Simulation summary

| Formula | Functional | Frenkel pair formation energy [eV] | Pair relaxation volume [Å3] |
|---|---|---|---|
| In recoil in AlAs under +2.4% strain | DFT (PBEsol) | 5.15 | 0.0842 |